With PBEsol, we obtain for Be2SnGeP4 in I-4 (remark: without LO-TO splitting) a highest Γ-point phonon frequency of 616 cm-1. Calculations on GeV3C3Sn in Amm2 with r2SCAN yield a θD^el of 361.3 K. With LDA, we obtain for V2Pt3Zn in P4/mmm (+1.5% uniaxial strain along [001]) a density of electronic states g(E) within roughly 0.2 eV on either side of the Fermi level of 0.587 states/eV per atom, a strain energy Es of 2.584 meV per atom and a σ (uniaxial, tension positive) of 4.170 GPa. Calculations on Zn2SSe in P3m1 with r2SCAN yield an energy relative to the R3m phase of 3.17 meV per atom.